Calculated properties

We ran transition-state theory on rev-vdW-DF2//r2SCAN+rVV10 on the reaction O-H* + Ru(EtCp)2 → O-Ru(EtCp)* + EtCpH (Ru(EtCp)2 = bis(ethylcyclopentadienyl)ruthenium) at a full inhibitor layer of hexamethyldisilazane (bound by SiMe3(NHSiMe3) + H* → SiC3H9* + SiC3H11N; 2.8 per nm²) on amorphous SiO2 with 4.1 OH per nm² (1.45 nm² cell, gas at 10 Pa) (remark: not checked against measurements; from a constrained structure, not a true saddle; one patch of a glass that a learned potential made; the slab has a lower form; with estimated vibrations) and found that its log10 of the rate constant of the reaction from the adsorbed state in s⁻¹ (250 °C) is -41.8.

We ran transition-state theory on ωB97M-V//r2SCAN+rVV10 on the reaction Mo(CO)6 → MoC6O6(NH2)* (in which the surface's Si-N bond parts, with what it took from the surface in brackets) at a full inhibitor layer of benzenethiol (bound by PhSH + NH2* → C6H5S* + NH3; 3.4 per nm²), less one molecule per cell, on amorphous Si3N4 with 4.3 NH2 and 4.3 NH per nm² (1.16 nm² cell, gas at 10 Pa) (remark: not checked against measurements; its edge-sharing tetrahedra may be unusually reactive; one patch of a glass that a learned potential made; the slab has a lower form; with estimated vibrations) and found that its log10 of the rate constant of the reaction from the adsorbed state in s⁻¹ (250 °C) is -5.0.

We ran transition-state theory on optB88-vdW//r2SCAN+rVV10 on the reaction SiH3Cl → SiH3* + Cl* on non-crystalline Al₂O₃ with 7.2 surface OH groups per square nanometer (1.11 nm² cell, gas at 10 Pa) (remark: r2SCAN+rVV10 missed its lab check on sticking probabilities; a lower path may exist; includes a surface proton's move; one patch of a glass that a learned potential made; the slab has a lower form; with estimated vibrations) and found that its log10 of the rate constant of the reaction from the adsorbed state in s⁻¹ (250 °C) is 0.5.

When the reaction Hf(NMe2)4 → Hf(NMe2)3* + NMe2* (Hf(NMe2)4 = tetrakis(dimethylamido)hafnium) at a full inhibitor layer of butanethiol (bound by BuSH → C4H9S* + ½ H2; 5.7 per nm²), less one molecule per cell, on Ru(0001) (clean surface) (1.57 nm² cell, gas at 10 Pa) is calculated with transition-state theory on optB88-vdW//r2SCAN+rVV10 (remark: not checked against measurements; from a constrained structure, not a true saddle; with estimated vibrations), the log10 of the rate constant of the reaction from the adsorbed state in s⁻¹ (250 °C) is -39.2.

When the reaction AlMe2(OiPr) → AlMe(OiPr)* + Me* (AlMe2(OiPr) = isopropoxodimethylaluminium) on non-crystalline HfO₂ with 6.7 surface OH groups per square nanometer (1.19 nm² cell, gas at 10 Pa) is calculated with transition-state theory on ωB97M-V//r2SCAN+rVV10 (remark: r2SCAN+rVV10 missed its lab check on sticking probabilities; includes a rearrangement of the surface; one patch of a glass that a learned potential made; with estimated vibrations), the log10 of the rate constant of the reaction from the adsorbed state in s⁻¹ (250 °C) is 5.1.

When the reaction [C2H3O2]* + Zr(NMe2)4 → NMe2* + [C2H3O2]Zr(NMe2)3* (Zr(NMe2)4 = tetrakis(dimethylamido)zirconium) at a full inhibitor layer of acetic acid (bound by AcOH → C2H3O2* + ½ H2; 7.4 per nm²) on W(110) (clean surface) (1.48 nm² cell, gas at 10 Pa) is calculated with transition-state theory on optB88-vdW//r2SCAN+rVV10 (remark: not checked against measurements; from a constrained structure, not a true saddle; with estimated vibrations), the log10 of the rate constant of the reaction from the adsorbed state in s⁻¹ (250 °C) is -63.6.